| Crystal | Space group | System | Method | Remark | Highest Γ-point phonon frequency [cm^-1] |
|---|---|---|---|---|---|
| hexagonal ScHf2N | No. 194 | ε = +2.4% along [11-20], all other strain components zero | PET-OMAD-S (machine-learned potential) | without LO-TO splitting | 500 |
| Ag5Pd | R32 | - | r2SCAN | without LO-TO splitting | 174 |
| trigonal Ga2In2PSb3 | No. 156 | - | PET-OMAD-S (machine-learned potential) | without LO-TO splitting | 300 |
| LiAl3As2Se2 | P-4m2 | - | PBEsol | without LO-TO splitting | 403 |
| orthorhombic Ga2InZn3Pd3Rh3 | No. 35 | - | r2SCAN | without LO-TO splitting | 234 |
| monoclinic HgZnMgO3 | No. 10 | ε = +2% along [001], all other strain components zero | r2SCAN | without LO-TO splitting | 661 |
| tetragonal Al3Ni2V | No. 123 | - | PET-OMat-S (machine-learned potential) | without LO-TO splitting | 339 |
| rhombohedral GaMn3Hf2 | No. 166 | +0.5% biaxial strain parallel to (0001) | PET-OMat-S (machine-learned potential) | without LO-TO splitting | 335 |